Calculated properties

compound  symmetry  method  remark  result  measured
MgZr  P4/nmm, #129  DFT (r2SCAN)  -  density of states at the Fermi energy 0.59 per eV per atom  -
C15 Al2U  -  DFT (r2SCAN)  -  elastic tensor component C11 177 GPa; elastic tensor component C12 33.4 GPa; elastic tensor component C44 11.0 GPa  C11 170.4 GPa (cubic, single crystal, 298 K, ultrasonic pulse-echo), C12 39.2 GPa (cubic, single crystal, 298 K, ultrasonic pulse-echo), C44 54.8 GPa (cubic, single crystal, 298 K, ultrasonic pulse-echo)
Al2Co  P4/mmm, #123  DFT (r2SCAN)  -  modulus of rigidity (G) 82.0 GPa; E 204 GPa; transverse contraction ratio 0.25; density ρ 4.27 g cm⁻³; K 133 GPa; Ranganathan–Ostoja-Starzewski anisotropy index 0.94  -
K3Pu2S6U  C2/m, #12  hybrid DFT (HSE06)  -  calculated band gap 0.74 eV  -
ClIMgO3  Cmce, #64  r2SCAN+rVV10  -  magnitude of the I quadrupole coupling constant 972 MHz; highest NQR transition frequency for I 290 MHz; EFG tensor eigenvalue Vzz for Cl -6.24 ×10²¹ V/m²; (Vxx − Vyy)/Vzz at the Cl site 0.85; magnitude of the Cl quadrupole coupling constant 12.3 MHz; highest NQR transition frequency for Cl 6.86 MHz  -
H8MnNa3  I-42m, #121  DFT (r2SCAN)  -  modulus of rigidity (G) 22.9 GPa; E 57.4 GPa; transverse contraction ratio 0.26; density ρ 2.08 g cm⁻³; K 38.8 GPa; Ranganathan–Ostoja-Starzewski anisotropy index 0.56  -
BaCF  C2/m, #12  r2SCAN shifted to the HSE06 gap  -  refractive index in the long-wavelength limit 1.70; high-frequency dielectric constant ε∞ 2.87; real refractive index (589 nm) 1.72; double refraction at long wavelengths 0.134; birefringence value (Δn) at λ = 589 nm 0.150; V-number 37  -
Ga3IrRu2Zr3  P-62m, #189  DFT (r2SCAN)  -  EFG tensor eigenvalue Vzz for Zr 1.96 ×10²¹ V/m²; (Vxx − Vyy)/Vzz at the Zr site 0.03; magnitude of the Zr quadrupole coupling constant 8.34 MHz; highest NQR transition frequency for Zr 2.50 MHz; EFG tensor eigenvalue Vzz for Ru 10.6 ×10²¹ V/m²; (Vxx − Vyy)/Vzz at the Ru site 0.00  -
C24H46Cl2P2Pd  P-1, #2  r2SCAN+rVV10  -  K0 13 GPa  -
Ag2CeS4Tl2  C2/m, #12  r2SCAN+rVV10  -  dE_g/dP 23.8 meV/GPa; calculated slope of Eg versus the natural logarithm of volume -1.08 eV; calculated aV (lowest direct gap) -1.25 eV; K 45.5 GPa  -
AlAu3CaIn  C2/c, #15  DFT (r2SCAN)  -  DOS(EF) (with SOC) 0.35 per eV per atom  -
CrPd12Cu6  R-3  DFT (r2SCAN)  -  average net Bader charge per Cr atom 1.03 e; average net Bader charge per Pd atom -0.21 e; average net Bader charge per Cu atom 0.25 e  -
GeNi2Pt6  C2/m, #12  DFT (r2SCAN)  -  shortest Pt–Ge bond length 2.51 Å; shortest Ni–Pt bond length 2.59 Å  -
Al6HfV  P4/mmm, #123  DFT (r2SCAN)  metallic, and in good metals electrons carry most of the heat  κel at 300 K from the Wiedemann–Franz relation 38 W/(m K); Pugh's ratio B/G 1.17; longitudinal sound velocity vL 7.10 km s⁻¹; transverse sound velocity 4.49 km s⁻¹; average acoustic velocity 4.94 km s⁻¹; Debye temperature θD 587 K; minimum lattice thermal conductivity 1.4 W/(m K)  -
C15 Fe2Sc  -  DFT (r2SCAN)  -  density of states at the Fermi energy 0.63 per eV per atom  -
Cl6Na2RbSb  R3, #146  r2SCAN+rVV10 shifted to the HSE06 gap  -  refractive index in the long-wavelength limit 1.81; high-frequency dielectric constant ε∞ 3.28; real refractive index (589 nm) 1.87; double refraction at long wavelengths 0.019; birefringence value (Δn) at λ = 589 nm 0.025; V-number 19  -
C24H22N2O22V2  P-1, #2  r2SCAN+rVV10  -  formation enthalpy -0.80 eV atom⁻¹  -
InLaLi2O4  I-42m, #121  r2SCAN with spin–orbit coupling  -  valence-band spin-splitting energy 65 meV; spin splitting of the conduction band 0.00 meV  -
Al3La2Sc  R-3m, #166  DFT (r2SCAN)  -  elastic tensor component C11 110 GPa; elastic tensor component C12 18.8 GPa; elastic tensor component C13 40.3 GPa; elastic tensor component C33 138 GPa; elastic tensor component C44 49.8 GPa; elastic tensor component C14 4.0 GPa  -
Al9Ba5  R-3m, #166  DFT (r2SCAN)  metallic, and in good metals electrons carry most of the heat  Pugh's ratio B/G 1.30; longitudinal sound velocity vL 4.48 km s⁻¹; transverse sound velocity 2.76 km s⁻¹; average acoustic velocity 3.04 km s⁻¹; Debye temperature θD 298 K; minimum lattice thermal conductivity 0.60 W/(m K)  -
FrLiSe2Zn  I-4m2, #119  r2SCAN+rVV10 shifted to the HSE06 gap  -  direct-transition absorption onset at α = 1 × 10⁴ cm⁻¹ 2.84 eV; calculated absorption edge offset above Eg 0.05 eV; direct-transition absorption onset at α = 10 × 10⁴ cm⁻¹ 3.82 eV; optical absorption coefficient for vertical transitions at a wavelength of 589 nm 0.00 per μm; limiting efficiency of a 0.5-micrometre-thick solar cell based on the direct absorption spectrum 6.4 %  -
ordered YIr2Ga1.5Al0.5  P-4m2, #115  DFT (r2SCAN)  -  formation enthalpy -0.85 eV atom⁻¹  -
GaMoRh6  P4/mmm, #123  DFT (r2SCAN)  -  K0 266 GPa  -
C32H22O2  P-1, #2  r2SCAN+rVV10  -  electron DOS mass mde 2.5 m_0; CB effective density of states at 300 K 9.8e+19 cm⁻³; gap to the next-higher conduction band 0.03 eV; hole effective mass mp* 11 m_0; hole DOS effective mass 6.5 m_0; effective valence band density of states (300 K) 4.1e+20 cm⁻³  -
Na4Ce3PuS8  R-3m  r2SCAN shifted to the HSE06 gap  -  refractive index for 589 nm light polarised normal to the c axis 2.19; real part of the refractive index for E ∥ c at 589 nm 2.02  -
Br6Pr4Si  Pbam, #55  r2SCAN+rVV10  -  shortest Pr–Si bond length 2.85 Å; shortest Pr–Br bond length 3.00 Å  -
LiCeF5  I41/a  r2SCAN with spin–orbit coupling  -  valence-band spin-splitting energy 0.00 meV; valence-band spin-splitting strength αv 0.00 eV Å; spin splitting of the conduction band 0.00 meV; CB spin-splitting coefficient α 0.00 eV Å  -
Eu2O7SbTi  Ima2, #46  DFT (r2SCAN)  -  PDOS(EF) of europium 5d orbitals per eV per atom of Eu 0.053; PDOS(EF) of europium 4f orbitals per eV per atom of Eu 3.57; PDOS(EF) of titanium 3d orbitals per eV per atom of Ti 0.025; PDOS(EF) of antimony 5s orbitals per eV per atom of Sb 0.001; PDOS(EF) of antimony 5p orbitals per eV per atom of Sb 0.011; PDOS(EF) of oxygen 2p orbitals per eV per atom of O 0.051  -
ZnMoO4·H2O  C2/c, #15  DFT (r2SCAN)  -  average Bader volume of Zn 8.9 Å3; average Bader volume of Mo 11.0 Å3; average Bader volume of O 16.7 Å3; average Bader volume of H 2.0 Å3  -
Ta3VFe2  P4/mmm  DFT (r2SCAN)  -  net spin moment 0.00 μB/atom  -
As2Cu2Zr  P-3m1, #164  DFT (r2SCAN)  -  λ at the reflectance dip 650 nm; reflectivity at the dip 44 %  -
AlGa3Y3  C2/m, #12  DFT (r2SCAN)  -  elastic tensor component C46 0.1 GPa  -